DFT results

[HSE] monoclinic ZrO2 (P21/c), C on O's site, charge -1, spin 1/2, on the O site with 4 Zr at a mean 2.21 Å, about C1 symmetry, nucleus: Zr with 6 O at 2.10 to 2.25 Å and 1 C at 2.24 Å, 2.24 Å from the atom with the most spin (remark: this charge is never the stable one; the isotropic part is numerically unsure by about 3 MHz; the isotropic part lacks core polarization): A(⁹¹Zr) principal value (smallest in magnitude) = 11.2 MHz, zirconium-91 principal hyperfine coupling (intermediate in magnitude) = 11.3 MHz, A(⁹¹Zr) principal value (largest in magnitude) = 12.9 MHz